Computed values

r²SCAN+rVV10 run on Bi4 Ca1 La3 (Pm-3m) finished: colour parameter L* = 64, CIELAB a* (+ red, − green) = 2, CIELAB yellow-blue coordinate b* = -6, CIELAB chroma C* = 6
r²SCAN run on Ag1 Cu1 P2 S6 (C2/c) finished: electric field gradient V_zz at Ag = -7.46 ×10²¹ V/m², Ag quadrupolar asymmetry parameter η_Q = 0.37, electric field gradient V_zz at Cu = -2.47 ×10²¹ V/m², Cu quadrupolar asymmetry parameter η_Q = 0.13, magnitude of the Cu quadrupole coupling constant = 13.1 MHz, highest zero-field quadrupole resonance frequency of the Cu nuclei = 6.58 MHz
HSE06 run on Zn2(O2)F4 (Cm) finished: computed bandgap = 4.64 eV
r²SCAN run on Ag2 Er1 S4 Tb1 (Cmm2) finished: electron m* (∥ c) = 0.44 mₑ, electron effective mass along a = 0.47 mₑ, electron effective mass along b = 1.0 mₑ